{"formula": "PbMgFeH₆", "sg": "F-43m, cubic", "case": "at 8 gigapascals", "xc": "DFT-PBE", "hole mass (harmonic mean over directions) [m_e]": 1.361}
{"formula": "BiNbC2", "sg": "P63mc", "case": "at 2 GPa", "xc": "r2SCAN+D3(BJ)-ATM", "remark": "doubtful", "hole mass (harmonic mean over directions) [m_e]": 0.373}